{"formula": "decomposition of chemisorbed or physisorbed H2O to surface-bound OH and H on Ni/Si-terminated NiSi(111)", "xc": "optB88-vdW//rev-vdW-DF2", "remark": "the same calculation in rev-vdW-DF2 missed its lab check", "activation barrier from the adsorbed reactant [eV]": 0.28, "energy of the transition state relative to the gas-phase reactant [eV]": -0.28}
{"formula": "transition state for H penetration into the Nb(110) surface", "case": "H at 1.6 at./nm², between its strongest binding sites on the surface and within 2.15 Å below it", "xc": "rev-vdW-DF2", "height of H above the clean surface's top atoms [Å]": -1.23, "distance from H to the nearest Nb [Å]": 1.84, "Bader charge of H [e]": -0.58}
{"formula": "InGaZnO4 in a low-density amorphous state at 4.75 g/cm³", "case": "In atom (bonded to 4 O and 1 H; to 5 O without the defect; 2.21 Å from the defect) at an O vacancy holding one H (charge -1; as H on metal; the missing O was bonded to 2 In and 1 Ga; nearest metals Ga at 1.6 Å, In at 2.3 Å, Ga at 3.3 Å, In at 3.6 Å and In at 3.7 Å)", "xc": "DFT (r2SCAN)", "remark": "not checked against measurements; a learned potential made the glass; metals trap two of the electrons, and in HSE06 such forms are almost never as stable as charge +1; without the cell's charged background, about 0.2 eV higher per unit of positive charge; with the core hole its sign may differ", "initial-state In 1s binding-energy shift (relative to its element's mean in the defect-free film) [eV]": 0.21, "initial-state In 1s binding-energy shift (relative to the same atom without the defect) [eV]": 0.20}
{"formula": "α-aluminum(III) oxide", "sg": "R-3c, no. 167", "case": "Cl dopant on an O site adjacent to a H interstitial, C1 geometry, q = 0", "xc": "RPBE at r²SCAN's lattice", "bond length H-Al (the shortest at the defect, 80-site cell, one k-point) [Å]": 1.563}
{"formula": "α-cristobalite SiO2(101) with 4.9 single Si-OH groups per nm²", "case": "reaction O-Hf(NEtMe)3* + MeNH2 → O-Hf(NHMe)(NEtMe)2* + HNEtMe (co-reactant's ligand exchange; following O-H* + Hf(NEtMe)4 → O-Hf(NEtMe)3* + HNEtMe; the grafted Hf is bonded to one O and one OH of the surface), 1.63 nm² supercell", "xc": "RPBE//r²SCAN+rVV10", "remark": "not checked against measurements", "adsorption energy before reaction (negative if bound) [eV]": -0.31, "reaction energy (from the separated reactants to the separated products, at the best site found) [eV]": -0.43}
{"formula": "post-reaction complex of the silylation Ni(CH2CHCH2)2 + Si2H6 → Ni(CH2CHCH2)(SiH3) + SiH3CH2CHCH2 in the gas phase", "case": "S = 0", "xc": "ωB97X-D3(BJ)", "entropy at 298 K and 1 bar relative to the separated reactants [J/(mol K)]": -159.2, "C-Si distance (shorter additional bond between the two reactants) [Å]": 2.58, "C-Si Mayer bond order (shorter additional bond between the two reactants)": 0.29, "C-Si distance (longer additional bond between the two reactants) [Å]": 2.84, "C-Si Mayer bond order (longer additional bond between the two reactants)": 0.17, "total Hirshfeld charge on the first reactant's atoms [e]": 0.04}
{"formula": "m-hafnium(IV) oxide", "case": "Cu dopant on a Hf site, charge -2, spin 1/2, about C1 symmetry, nucleus: O with 1 Cu at 2.11 Å and 3 Hf at 2.12 to 2.22 Å, 2.11 Å from the atom with the most spin", "xc": "hybrid DFT (HSE06)", "net p spin on the atom (in its PAW sphere) [electrons]": 0.054}
{"formula": "substitutional Ga atom in the top layer of Pd(100)", "xc": "rev-vdW-DF2", "remark": "this method missed its lab check on pure metals", "substitution energy (Ga taken from gaseous GaH3 minus 3/2 H2, Pd returned to solid Pd) [eV]": -3.61, "segregation energy (from the like site 3.9 Å deep, negative if this site is favored) [eV]": -0.02}
{"formula": "gas-phase reaction Mo(N(CH3)2)4 → MoH(N(CH3)2)3 + CH3NCH2", "xc": "transition-state theory on ωB97M-V//PBE0-D3(BJ) with Lindemann falloff", "remark": "this method missed its lab check on main-group rates; the saddle lies below the separated products; unsure, as CCSD(T) disagrees; a ground state's spin is unsure; the products need a change of spin", "log10 of the rate constant in s⁻¹ (300 °C, in 100 Pa of N2)": 1.2}
{"formula": "HCl on Ir(111) precovered with 0.25 ML O in fcc sites, (2×2) cell", "case": "molecularly adsorbed at 0.98 per nm²", "xc": "r²SCAN+rVV10", "remark": "at best metastable, as a reacted form is lower in r2SCAN+rVV10", "net Bader charge on the adsorbate [e]": 0.12, "work function change on adsorption [eV]": -0.44}
{"formula": "H-covered 4H-SiC(0001) with one adatom bound to each topmost Si", "case": "etch step (*C)2SiH2 + H(g) → (*C)SiH3 + *C• (H• breaking the Si-C back bond, from the Si side; once the site has reacted with 1 H2), cell area 0.98 nm²", "xc": "rev-vdW-DF2//r²SCAN+rVV10", "remark": "not checked against measurements; on the hexagonally stacked one of this polytype's two terraces; other bonds change too", "reaction energy (from the separated reactants to the product) [eV]": -0.37}
{"formula": "O vacancy in the vicinity of the a-InGa3Zn2O8/a-HfO2 interface", "case": "2.5 Å from interface 1 in a-InGa3Zn2O8, coordinated by 2 Ga and 1 In", "xc": "hybrid DFT (HSE06)", "remark": "one site in one model; the glass itself may hold the carrier; includes a wider rearrangement of the stack; a lower structure may be missing; this method missed its lab check; includes rebonding", "mass-weighted displacement ΔQ between the charge states (+2/0) [amu^½ Å]": 20.7}
{"formula": "rutile TiO2", "sg": "P42/mnm", "case": "F on O's site, charge +1, atom: Ti with 5 O at 1.84 to 1.94 Å and 1 F at 2.11 Å, 2.1 Å from the defect", "xc": "HSE06 ΔSCF on r²SCAN geometries", "remark": "such values missed their lab check, which had only other elements", "core-level Ti 2p binding-energy shift (relative to the perfect crystal) [eV]": -0.06}
{"formula": "Y- and Nb-codoped o-ZrO2 (Pca2₁), Y at 6.25% and Nb at 6.25% of the cation sublattice", "case": "biaxially strained (0%) (001) film, one Zr28Y2Nb2O64 special quasi-random supercell, monodomain state, direction 1 the long axis and direction 3 the polar axis, with P measured from fluorite", "xc": "DFT (r2SCAN)", "remark": "not checked against measurements", "elastic constant C11 [GPa]": 331, "elastic constant C22 [GPa]": 376, "elastic constant C33 [GPa]": 370, "elastic constant C23 [GPa]": 122, "elastic constant C13 [GPa]": 96, "elastic constant C12 [GPa]": 126}
{"formula": "cyclo[C(CH2CH3)(SiI3)CHCHCHCH](ad) → C2H5C5H4(ad) + SiI3(ad) step on the Si termination of IrSi(011) (unit cell with b < a < c)", "xc": "r²SCAN+rVV10//rev-vdW-DF2", "remark": "not checked against measurements", "reaction energy (each species adsorbed separately) [eV]": -1.53}
{"formula": "titanium(IV) carbide", "sg": "Fm-3m, no. 225", "case": "solute Pt atoms, rich limits from the elemental reference phases or the onset of spontaneous vacancy formation, neglecting secondary compound phases", "xc": "DFT (r2SCAN)", "remark": "not checked against measurements", "equilibrium activation energy of diffusion as an interstitial, from its most stable site (Ti-rich) [eV]": 6.43, "equilibrium activation energy of diffusion as an interstitial, from its most stable site (C-rich) [eV]": 7.23}
{"formula": "Ge-doped Cu(100) with 0.25 ML Ge substituted in the surface layer", "xc": "r²SCAN+rVV10", "remark": "the added element's arrangement is assumed", "work function [eV]": 4.62}
{"formula": "decomposition of chemisorbed or physisorbed Al(CH3)2Cl2 to surface-bound Al(CH3)2Cl and Cl on Al/Co-terminated CoAl(110)", "xc": "harmonic transition-state theory on RPBE//rev-vdW-DF2", "remark": "a bond is so stretched that an adsorbate may be little more than its pieces; a pose with a barely broken bond is lower", "log10 of the forward rate constant in s⁻¹ (200 °C)": 11.0, "log10 of the forward rate constant in s⁻¹ (300 °C)": 11.4, "log10 of the forward rate constant in s⁻¹ (400 °C)": 11.6}
{"formula": "HF-assisted hydrolysis of the Si–Br bond in SiH3-Br in aqueous solution", "case": "associative alternative to the lowest reaction path identified, at 1 M etchant with 3 more explicit waters", "xc": "PBE0-D3(BJ)/SMD//B3LYP-D4", "remark": "this method missed its lab check", "Gibbs energy barrier at 25 °C (largest rise from the reactants or any minimum reached first) [kJ/mol]": 39.8}
{"formula": "amorphous In-Ga-Zn-O (In:Ga:Zn = 1:2:1)", "case": "Ga atom (bonded to 5 O at 1.88 to 2.04 Å), no defects, quench #2", "xc": "DFT (r2SCAN)", "remark": "such values missed their lab check; a learned potential made the glass", "quadrupole coupling C_Q of ⁷¹Ga [MHz]": 7.6, "field-gradient asymmetry η": 0.36}
{"formula": "Cl–Si(100)(2×1) with one Si–Cl bond per dimer atom", "case": "surface Si atom (bonded to 3 Si, and to F of the adsorbate; 3.3 Å below the adsorbate-free surface's top heavy atom) beside reacted ClF3 (split into Cl (on Si) and 3 × F (on Si)), surface concentration Γ = 0.85 nm⁻²", "xc": "HSE06 ΔSCF on r²SCAN+rVV10 geometries", "remark": "other products may be lower", "core-level Si 2p3/2 binding energy (from the vacuum level of the adsorbate-free surface, calibrated to one measured line) [eV]": 106.09, "core-level Si 2p3/2 binding-energy shift (relative to the substrate's own line) [eV]": 1.02}
{"formula": "the gas-phase reaction Hdmap → CH3NCH2CH(CH3)OH + CH3", "case": "Hdmap: 1-dimethylamino-2-propanol", "xc": "a collision-limit estimate on r²SCAN-D4//PBE0-D3(BJ) with Lindemann falloff", "remark": "not checked against measurements", "log10 of an upper bound on the rate constant in s⁻¹ (300 °C, in 100 Pa of N2)": -6.4}
{"formula": "aqueous [Cd(SO4)(H2O)5]", "case": "octahedral, singlet, ligand bound by 1 sulfuryl O; ligand, in any protonation state: sulfate", "xc": "ωB97M-V/SMD//B3LYP-D4 with no outer waters", "intrinsic atomic orbital charge on Cd [e]": 1.59, "intrinsic atomic orbital charge on the SO4 ligand [e]": -1.73, "mean intrinsic atomic orbital charge per water ligand [e]": 0.03, "intrinsic atomic orbital charge on the most positive H [e]": 0.433}
{"formula": "dissociation of adsorbed SiClOCH(CH3)2 into adsorbed CH3CH(CH3)O and SiCl on Si-terminated C49 TiSi2(021) (lattice parameters a < c < b)", "xc": "harmonic transition-state theory on rev-vdW-DF2", "remark": "this method missed its lab check on barriers", "log10 of the forward rate constant in s⁻¹ (200 °C)": 8.5, "log10 of the forward rate constant in s⁻¹ (300 °C)": 9.2, "log10 of the forward rate constant in s⁻¹ (400 °C)": 9.7, "log10 of the backward rate constant in s⁻¹ (300 °C, per site at unit coverages)": 3.1}